Na2Mg2CS (space group P4mm, No. 99) (biaxially strained by -1.5% in the (001) plane) was studied in GGA-PBEsol, where its average electron effective mass equals 0.18 mₑ.
ordered Sn0.5Si0.5O2 (space group P21/c, No. 14) was studied in DFT-LDA, where its V/N equals 9.7 Å³ per atom.
Within PBEsol+D3, BiSbTe3 (space group P3m1, No. 156) (remark: doubtful: the gap is so narrow that the bands may be crossed or inverted) is found to have a calculated Eg of 0.03 eV.
Within GGA-PBE, YInGaN3 (space group Imm2, No. 44) is found to have a ρ of 6.906 g cm⁻³, an average nearest-neighbor distance ⟨dNN⟩ of 2.231 angstrom, a cell parameter a of 3.268 angstrom, a length of lattice vector b of 4.797 angstrom, a lattice parameter c of 9.676 angstrom and an average distance from the Ga site to its 6 nearest neighbors of 2.263 angstrom.
potassium tetrafluoroaluminate (KAlF4) (space group I-4m2, No. 119) (+3% shear deformation between [100] and [001]) was studied in GGA-PBE, where its average nearest-neighbor distance ⟨dNN⟩ equals 1.885 angstrom, its minimum first-shell coordination distance d_min of F equals 1.703 angstrom and its longest F–X distance (X = first-shell neighbor) equals 1.705 angstrom.
Within r2SCAN meta-GGA, HfSi7C8 (space group Pm) (remark: doubtful) is found to have a directionally averaged hole effective mass (harmonic mean) of 1.046 mₑ.
Within GGA-PBE, Pb3SeTe2 (space group P3m1, No. 156) is found to have a V/N of 44.2 Å³ per atom.
Ni5Ge2Si3 (space group P4/mmm) was studied in SevenNet-0 (machine-learned potential) (remark: doubtful: it relaxed to a cell whose proportions differ from the given one's by over 8%), where its V/N equals 12.1 Å³ per atom.
chalcopyrite CdSiAs2 (space group I-42d) was studied in HSE06@PBE, where its calculated Eg^dir equals 1.013 eV. As measured, it has a band gap of 1.55 eV (chalcopyrite).
Within GGA-PBEsol, ordered Ge0.25Si0.75 (space group Cm, No. 8) is found to have a cell parameter a of 20.18 angstrom, a length of lattice vector b of 3.891 angstrom, a lattice parameter c of 6.728 angstrom, a ρ of 3.136 g cm⁻³, an average nearest-neighbor distance ⟨dNN⟩ of 2.366 angstrom and a conventional-cell β of 109.4 °.
Within MACE-MPA-0 (machine-learned potential), HfSn2PtSe8 (space group C2/m) is found to have a compression modulus of 26 GPa.
β-silicon nitride (starting from the P63 structure) was studied in HSE06@PBE, where its calculated Eg^dir equals 6.038 eV. Experimentally, Si3N4 (γ, spinel, Fd-3m) has a band gap of 5.05 eV (direct).